DFT results

tetragonal Mn2O6Sb (space group P4_2/mnm, tetragonal)
functional: r2SCAN+U
largest atomic magnetic moment: 3.16 μ_B
μ0M: 0.86 T
magnitude of the spin polarization at the Fermi level: 100 %
ferromagnetic stabilization energy relative to the lowest competing magnetic order: 20.9 meV per magnetic atom

orthorhombic ClCoI (space group I2_12_12_1, orthorhombic)
functional: r2SCAN+U+rVV10
largest atomic magnetic moment: 2.54 μ_B
μ0M: 0.00 T
ferromagnetic stabilization energy relative to the lowest competing magnetic order: -25 meV per magnetic atom

tetragonal ClKMoO5P (space group P4/nmm, tetragonal)
functional: r2SCAN+U
net spin moment: 0.00 μB/atom

RbAuO2 (space group Cmcm)
functional: DFT-HSE06
E_f: -0.73 eV/atom

EuGaO2Cl (space group C2/m)
functional: DFT-r2SCAN
remark: the magnetic order is undecided
net spin moment: 1.40 μB/atom

rhombohedral InO2Rb (space group R-3m, rhombohedral)
functional: DFT-r2SCAN
D_calc: 6.22 g cm⁻³
decomposition energy (negative if stable): -53 meV per atom
E_coh per atom: 3.94 eV/atom

cubic CrCs2F6K (space group Fm-3m, cubic)
functional: r2SCAN+U
D_calc: 4.30 g cm⁻³
decomposition energy (negative if stable): -46 meV per atom

tetragonal Bi2ClInO4 (space group P4/mmm, tetragonal)
functional: DFT-HSE06
calculated electronic band gap: 2.53 eV

BiNb3O9 (space group P3c1)
functional: a learned potential, which relaxed it where DFT didn't
MLIP equilibrium volume V0: 13.73 Å3/atom
energy of formation from structural optimisation using only a machine-learning force field: -2.492 eV/atom
ML-potential energy above competing phases at the potential's own optimised structure: 79 meV per atom

RbXeF7 (space group Cm)
functional: DFT-r2SCAN
net spin moment: 0.00 μB/atom

Rb2MnBr4 (space group I4/mmm)
functional: DFT-HSE06
lowering of the HSE06 energy gap when all spins are set parallel: 1.05 eV
HSE06 band gap in the ferromagnetic state: 3.57 eV

delafossite CuGaO2 (space group R-3m, rhombohedral), no spin
functional: DFT-r2SCAN
elastic shear modulus: 66 GPa
elastic modulus (E): 176 GPa